Computed values

1L SnSiSSe (SnS-type, top Si/S, bottom Sn/Se), uniform ferroelectric switching at fixed lattice constants, s = path length over every atom; r²SCAN+rVV10 (remark: not checked against measurements); polar displacement of the metal atoms along the armchair direction at s = 2.35 Å: -0.46 Å; polar displacement of the metal atoms along the armchair direction at s = 2.68 Å: -0.60 Å; polar displacement of the metal atoms along the armchair direction at s = 3.03 Å: -0.75 Å